MnAl (No. 123), spins parallel by WC → density of states within about 0.4 eV of the Fermi level 0.583 states/eV per atom, spin polarisation near the Fermi level -40.60 %, largest spin moment on one atom 2.279 μB; vs measured: MnAl (τ, P4/mmm): ordered moment 1.94 μB (for Mn)
BaZnPb2 (No. 139), +1% uniaxial strain along [110] by MACE-MPA-0 (machine-learned potential) → energy relative to the unstrained cell 0.293 meV/atom, uniaxial stress, positive in tension 0.298 GPa
TaTiCoIn (No. 99), on the lattice of HfTiCoIn by PBEsol → density of states within about 0.2 eV of the Fermi level 0.926 states/eV per atom, mean Fermi velocity 2.416 10⁵ m/s, spin polarisation near the Fermi level -4.01 %, largest spin moment on one atom 0.841 μB, magnetocrystalline anisotropy (positive for an easy axis) 0.062 meV/atom, magnetocrystalline anisotropy per volume (positive for an easy axis) 0.592 MJ/m³
stannite-type Cu2CdSiTe4, +1.2% biaxial strain in the (110) plane by PET-OMat-S (machine-learned potential) → energy relative to the unstrained cell 2.169 meV/atom, mean in-plane stress, positive in tension 0.998 GPa
CdHg3Zn4Se8 (No. 156) by BEEF-vdW (remark: doubtful: it includes the strain energy of another functional's geometry) → energy of formation -0.42 eV/atom
BaCoCu2 (No. 166) by PET-OMat-S (machine-learned potential) → energy of formation 0.17 eV/atom
ScTa6Nb2 (No. 164), -2% uniaxial strain along [11-20] by r²SCAN → mean transverse strain 0.786 %
C5FeO5 (C2/c) by r²SCAN+D3(BJ) → mean electron mass 3.87 m_e
Mg5Zn (No. 38) by r²SCAN+SOC → density of states within about 0.2 eV of the Fermi level 0.306 states/eV per atom
Na2MgH4 (No. 139) by AM05 → energy of formation -0.20 eV/atom
Hf2Ag2ZnF14 (No. 12), at 2.5 GPa by r²SCAN → volume 13.4 Å³/atom
Zr4PSe5 (No. 12), +2.4% biaxial strain in the (001) plane by HSE06 → calculated band gap 0.00 eV
Mg6MnO8 (No. 225) by BEEF-vdW (remark: doubtful) → hole mass (harmonic mean over directions) 5.672 m_e
Cu3P2O8 (No. 2) by PBEsol (remark: not the ground state) → energy of formation -1.47 eV/atom; vs measured: formation enthalpy -2231.4 kJ/mol (298 K)
RbBaCl3 (No. 127) by HSE06 → calculated band gap 5.89 eV
Ca2IrGaO6 (No. 12), +1.5% biaxial strain in the (010) plane by PBEsol → volume 11.4 Å³/atom
HgZn4Te5 (R3m) by PBEsol → volume 29.2 Å³/atom
Fe4Pd4Co5 (No. 87) by EAM (force field) → lowest optical phonon at the zone centre (negative if imaginary) 85.14 cm⁻¹
HfTe2 (No. 164) by optB88-vdW → lowest optical phonon at the zone centre (negative if imaginary) 74.29 cm⁻¹
Sc3Sb2Bi (No. 194) by MACE-MPA-0 (machine-learned potential) (remark: without LO-TO splitting) → top optical phonon 226 cm-1
Mg2Cd3S3Te2 (R3m) by r²SCAN → volume 28.2 Å³/atom
V2CTe (No. 194) by PET-MAD-S 1.6 (machine-learned potential) (remark: without LO-TO splitting) → top optical phonon 604 cm-1
In3Se4 (No. 166) by rVV10 → volume 26.5 Å³/atom
Sr5CaLi4 (No. 123), on the lattice of Sr5CaMg4 by r²SCAN → density of states within about 0.2 eV of the Fermi level 0.983 states/eV per atom